HfZrO4 (space group P-1), Cr(i), an ordered alloy | DD-RSH-CAM | nearest-neighbour Cr–O distance, charge state -3: 1.94 Å